GGA-PBEsol gives InAl2F9 (P4/mmm) (at 6 gigapascals) a theoretical bandgap of 5.00 eV.

HSEsol predicts that Si2N2O (Cmc21) (at 8 GPa) has a theoretical bandgap of 6.96 eV.

PBE+rVV10L gives LiV2O4 (P21/m) (-4.5% strain along the [001] axis, no transverse cell relaxation) a density of states within about 0.4 eV of the Fermi energy of 0.511 states/eV per atom, a spin polarization around the Fermi energy of 89.92 % and a highest spin moment of any atom of 1.382 μB.

PBE+rVV10L predicts that a 2D sheet of ordered MoS0.5Se1.5 (under an in-plane biaxial strain of +2.25%) (remark: doubtful) has a conduction band minimum below the vacuum level of 4.03 eV.